{"compound": "NbRh", "space_group": "Pm-3m", "method": "DFT-LDA", "formation energy per atom [eV atom⁻¹]": -0.17}
{"compound": "sodium diselenide", "space_group": "P-62m", "method": "DFT-LDA", "remark": "doubtful", "N(E) within ~0.4 eV of E_F [states/eV per atom]": 0.408}